{"formula": "charge-compensated Lu-doped tetragonal Hf₀.₅Zr₀.₅O₂ (P42/nmc) with Lu on 18.8% of cation sites and vacancies on 4.69% of O sites", "case": "stress-free, one quasi-random Hf13Zr13Lu6O61 cell", "xc": "HSE06", "remark": "not checked against measurements; the tetragonal cell is distorted, and is tetragonal only on average; nearer to cubic than to tetragonal", "mean electronic dielectric constant": 4.38}
{"formula": "Hf₀.₅Zr₀.₅O₂ (Pca2₁) doped with Te at 6.25% of the cation sublattice", "case": "stress-free, one quasi-random Hf15Zr15Te2O64 cell", "xc": "LDA", "remark": "not checked against measurements", "mean electronic dielectric constant": 5.50}
{"formula": "tetragonal (P42/nmc) ZrO2 with La on 12.5% of the cation sites, Ge on 6.25% of the cation sites and compensating vacancies on 3.12% of the O sites", "case": "stress-free, one quasi-random Zr26La4Ge2O62 cell", "xc": "HSE06", "remark": "not checked against measurements; the tetragonal cell is distorted, and is tetragonal only on average", "mean electronic dielectric constant": 4.54}
{"formula": "monoclinic (P21/c) HfO₂ with Ta on 3.12% of cation sites and N on 1.56% of anion sites", "case": "stress-free, one quasi-random Hf31TaO63N cell", "xc": "LDA", "remark": "not checked against measurements", "mean electronic dielectric constant": 5.08}
{"formula": "Hf₀.₅Zr₀.₅O₂:Be (9.38 cat%) in the monoclinic P21/c phase with compensating V_O on 4.69% of sites", "case": "stress-free, one quasi-random Zr15Hf14Be3O61 cell", "xc": "HSE06", "remark": "not checked against measurements", "mean electronic dielectric constant": 4.16}
{"formula": "charge-compensated Al-doped tetragonal HfO₂ (P42/nmc) with Al on 6.25% of cation sites and vacancies on 1.56% of O sites", "case": "clamped to the polar phase's (111) plane at 0% biaxial strain, in its own lowest orientation, one quasi-random Hf30Al2O63 cell", "xc": "LDA", "remark": "not checked against measurements; the tetragonal cell is distorted, and is tetragonal only on average", "mean electronic dielectric constant": 5.03}
{"formula": "Al-W co-doped m-Hf₀.₅Zr₀.₅O₂ (P21/c), 6.25 cat% Al and 3.12 cat% W", "case": "stress-free, one quasi-random Zr15Hf14Al2WO64 cell", "xc": "r²SCAN+rVV10", "remark": "not checked against measurements", "mean electronic dielectric constant": 4.73}
{"formula": "charge-compensated Be-doped tetragonal HfO₂ (P42/nmc) with Be on 9.38% of cation sites and vacancies on 4.69% of O sites", "case": "stress-free, one quasi-random Hf29Be3O61 cell", "xc": "r²SCAN+rVV10", "remark": "not checked against measurements; the tetragonal cell is distorted, and is tetragonal only on average", "mean electronic dielectric constant": 4.47}
{"formula": "tetragonal (P42/nmc) ZrO2 with Sc on 3.12% of the cation sites and Cl on 1.56% of the anion sites", "case": "stress-free, one quasi-random Zr31ScO63Cl cell", "xc": "r²SCAN", "remark": "not checked against measurements; the tetragonal cell is distorted, and is tetragonal only on average; the atoms moved further after the cell was relaxed, which leaves some stress", "mean electronic dielectric constant": 4.99}
{"formula": "charge-compensated La-doped tetragonal Hf₀.₅Zr₀.₅O₂ (P42/nmc) with La on 12.5% of cation sites and vacancies on 3.12% of O sites", "case": "clamped to the polar phase's (111) plane at 0% biaxial strain, in its own lowest orientation, one quasi-random Hf14Zr14La4O62 cell", "xc": "r²SCAN+rVV10", "remark": "not checked against measurements; the tetragonal cell is distorted, and is tetragonal only on average", "mean electronic dielectric constant": 4.84}
{"formula": "tetragonal (P42/nmc) Hf₀.₅Zr₀.₅O₂ co-doped with 3.12 at.% Lu and 3.12 at.% Ta (cation basis)", "case": "stress-free, one quasi-random Hf15Zr15LuTaO64 cell", "xc": "HSE06", "remark": "not checked against measurements", "mean electronic dielectric constant": 4.59}
{"formula": "Pca21-phase ZrO₂ doped with 6.25% Y and 3.12% Ti (cation-site basis) and containing 1.56% compensating O vacancies (O-site basis)", "case": "stress-free, one quasi-random Zr29Y2TiO63 cell", "xc": "PBEsol", "remark": "not checked against measurements", "mean electronic dielectric constant": 5.46}